First-principles data

crystal & symmetry & system & method & remark & result \\
\hline
clean bixbyite In2O3(111) surface & - & I atom (in H2ISi; bonded to Si) of reacted SiH2I2 (split into H2ISi (on O) and I (on In)), adsorbed at a surface density of 0.56 × 10¹⁴ per cm² & r²SCAN on r²SCAN+rVV10 geometries & other products may be lower & atoms-in-molecules (AIM) charge on I in the ground state -0.57 e; Bader charge on core-ionised I, counting the hole's positive charge 0.09 e; Bader electron gain ΔN of the adsorbate in response to core ionization (overestimates the transferred charge) 0.20 \\
TaC & Fm-3m, No. 225 & I at an interstitial site, minimum-energy configuration, I_C plus kicked-out C, I coordination 6 Ta + 12 C, off-lattice host C & r²SCAN & - & q_Bader(I) -0.56 e; I Bader volume 19.8 Å^3 \\
bare CoSi2(111), ending in a Si-Co-Si trilayer & - & I atom (in I3Ti; bonded to Ti) of reacted TiI4 (split into I3Ti (on Co and Si) and I (on Co and Si)), coverage 0.91 per nm² & r²SCAN on r²SCAN+rVV10 geometries & other products may be lower & atoms-in-molecules (AIM) charge on I in the ground state -0.50 e; Bader charge on core-ionised I, counting the hole's positive charge 0.02 e; Bader electron gain ΔN of the adsorbate in response to core ionization (overestimates the transferred charge) 0.74 \\
clean (010)-oriented NiSi surface (Pnma convention, b shorter than a and c) & - & I atom (bonded to H, and to Ni of the surface) of intact adsorbed HI, adsorbed at a surface density of 0.89 × 10¹⁴ per cm² & r²SCAN on r²SCAN+rVV10 geometries & the thin slab distorts; the surface is metastable, as it has a lower form; at best metastable, as a reacted form is lower & atoms-in-molecules (AIM) charge on I in the ground state 0.11 e; Bader charge on core-ionised I, counting the hole's positive charge 0.34 e; Bader electron gain ΔN of the adsorbate in response to core ionization (overestimates the transferred charge) 0.74 \\